Relaxed structures from a DFT study of the reaction SiH2Cl* → SiHCl* + H* (decomposition of an adsorbed fragment; the group's H moves to a surface Si atom that is three or more bonds from its site, and its Si atom bonds to a surface C atom that is two bonds from its site) at the two atoms of one dimer (Si-SiH2Cl and Si-Cl) on otherwise clean Si(001)-2×1, with one C atom in the nearest like top site that isn't bonded to the site

They can include metastable forms and reference structures, such as a clean host or a free molecule. Learned potentials proposed many of the starting structures, and made any amorphous part.

A slab (CCl2H34Si112), relaxed in r2SCAN+rVV10 with the first 64 atoms held:
149
Lattice="15.3748 0 0 0 15.3748 0 0 0 25" pbc="T T F"
H 1.922 0.789 6
H 5.766 0.789 6
H 9.609 0.789 6
H 13.453 0.789 6
H 1.922 3.055 6
H 5.766 3.055 6
H 9.609 3.055 6
H 13.453 3.055 6
H 1.922 4.633 6
H 5.766 4.633 6
H 9.609 4.633 6
H 13.453 4.633 6
H 1.922 6.899 6
H 5.766 6.899 6
H 9.609 6.899 6
H 13.453 6.899 6
H 1.922 8.476 6
H 5.766 8.476 6
H 9.609 8.476 6
H 13.453 8.476 6
H 1.922 10.742 6
H 5.766 10.742 6
H 9.609 10.742 6
H 13.453 10.742 6
H 1.922 12.32 6
H 5.766 12.32 6
H 9.609 12.32 6
H 13.453 12.32 6
H 1.922 14.586 6
H 5.766 14.586 6
H 9.609 14.586 6
H 13.453 14.586 6
Si 1.922 1.922 6.968
Si 5.766 1.922 6.968
Si 9.609 1.922 6.968
Si 13.453 1.922 6.968
Si 1.922 5.766 6.968
Si 5.766 5.766 6.968
Si 9.609 5.766 6.968
Si 13.453 5.766 6.968
Si 1.922 9.609 6.968
Si 5.766 9.609 6.968
Si 9.609 9.609 6.968
Si 13.453 9.609 6.968
Si 1.922 13.453 6.968
Si 5.766 13.453 6.968
Si 9.609 13.453 6.968
Si 13.453 13.453 6.968
Si 0 1.922 8.327
Si 3.844 1.922 8.327
Si 7.687 1.922 8.327
Si 11.531 1.922 8.327
Si 0 5.766 8.327
Si 3.844 5.766 8.327
Si 7.687 5.766 8.327
Si 11.531 5.766 8.327
Si 0 9.609 8.327
Si 3.844 9.609 8.327
Si 7.687 9.609 8.327
Si 11.531 9.609 8.327
Si 0 13.453 8.327
Si 3.844 13.453 8.327
Si 7.687 13.453 8.327
Si 11.531 13.453 8.327
Si 3.884 0.003 9.709
Si 15.312 0.001 9.686
Si 3.895 3.846 9.677
Si 7.658 3.848 9.681
Si 15.349 3.845 9.692
Si 11.568 3.853 9.686
Si 3.876 7.674 9.689
Si 7.635 7.687 9.677
Si 11.589 7.68 9.658
Si 15.33 7.683 9.68
Si 3.896 11.539 9.671
Si 7.663 11.535 9.677
Si 11.591 11.54 9.679
Si 15.356 11.534 9.687
Si 7.629 15.368 9.697
Si 11.532 15.364 9.7
Si 1.895 0.003 10.941
Si 1.946 3.844 10.945
Si 1.906 7.686 10.943
Si 9.626 7.702 10.877
Si 1.951 11.534 10.942
Si 9.632 11.56 10.926
Si 9.612 3.879 10.951
Si 9.569 15.31 10.985
Si 5.773 3.847 11.132
Si 13.456 3.85 11.143
Si 5.756 7.646 11.15
Si 13.447 7.679 11.133
Si 13.475 11.535 11.141
Si 5.776 11.552 11.118
Si 13.417 15.373 11.147
Si 5.771 0.015 11.199
Si 9.69 9.611 12.147
Si 9.558 1.91 12.211
Si 9.564 5.839 12.248
Si 1.918 1.922 12.273
Si 1.919 5.766 12.274
Si 1.94 9.61 12.267
Si 1.911 13.456 12.268
Si 9.537 13.403 12.358
Si 5.741 9.608 12.467
Si 13.488 9.601 12.529
Si 13.448 1.932 12.551
Si 5.798 1.975 12.594
Si 5.794 5.723 12.597
Si 13.444 5.762 12.564
Si 5.771 13.44 12.589
Si 13.441 13.453 12.564
Si 7.84 9.548 13.509
Si 11.376 1.919 13.749
Si 11.438 9.611 13.713
Si 0.1 1.815 13.81
Si 3.738 2.039 13.81
Si 7.871 2.151 13.817
Si 3.739 5.646 13.808
Si 11.374 5.835 13.779
Si 0.104 5.879 13.813
Si 0.126 9.498 13.799
Si 3.761 9.715 13.798
Si 3.725 13.346 13.802
Si 11.404 13.373 13.827
Si 0.101 13.561 13.811
Si 7.852 5.573 13.865
Si 7.757 13.45 13.939
C 8.498 3.864 14.364
Si 10.289 3.873 14.427
Si 2.853 0.006 14.54
Si 0.979 3.846 14.545
Si 2.872 7.685 14.531
Si 0.997 11.531 14.536
Si 10.421 15.343 14.575
Si 8.349 7.755 14.989
Si 10.739 7.757 14.96
Si 8.365 11.314 15.005
Si 10.761 11.44 15.01
Si 8.233 0.122 15.133
Si 0.626 0.002 15.269
Si 3.196 3.843 15.272
Si 0.647 7.693 15.267
Si 3.221 11.528 15.259
H 6.125 9.544 16.304
Si 7.613 9.536 16.444
H 11.326 11.409 16.388
Cl 11.533 7.782 16.881
Cl 8.035 9.525 18.465
